Calculated properties

With r²SCAN, we obtain for tetragonal Y-Mg-In compound Y3Mg2In in P4/mmm (using the Y3Ag2In cell parameters) an electron-phonon resistivity at 300 K of 50 μΩ cm. Calculations on ScAgZnAl in F-43m (on the lattice of ScCuZnAl) with r²SCAN yield an electron-phonon resistivity at 300 K of 10 μΩ cm. Calculations on HfZrB4 in Immm (on the lattice of HfTaB4) with GGA-PBEsol yield an electron-phonon resistivity at 300 K of 4 μΩ cm. With r²SCAN, we obtain for tetragonal V-Rh-Zn compound V5RhZn2 in P-4m2 (remark: doubtful) an electron-phonon resistivity at 300 K of 122 μΩ cm. With GGA-PBEsol, we obtain for tetragonal Nb2RhNiCu2Al2 in P-4m2 an electron-phonon resistivity at 300 K of 65 μΩ cm. With r²SCAN, we obtain for cubic Ti-Cu-Al compound TiCu2Al in F-43m (using the TiCu2Ga cell parameters) an electron-phonon resistivity at 300 K of 30 μΩ cm. Calculations on orthorhombic palladium nickel germanide PdNiGe2 in Pmc21 with GGA-PBEsol yield an electron-phonon resistivity at 300 K of 15 μΩ cm. Calculations on tetragonal Pt-Zn compound Pt3Zn in P4/mmm with r²SCAN yield an electron-phonon resistivity at 300 K of 10 μΩ cm.